First-principles data

r2SCAN gives InAl$_{2}$GaAs$_{2}$Sb$_{2}$ [Cm] an Al–neighbour distance averaged over the 4 closest atoms of 2.575 Å and a Ga–neighbour distance averaged over the 4 closest atoms of 2.597 Å.